manganese palladium silicide (MnPd5Si) [P4/mmm] | r2SCAN+rVV10 (remark: the magnetic order is undecided) | magnetic moment 0.00 μB/atom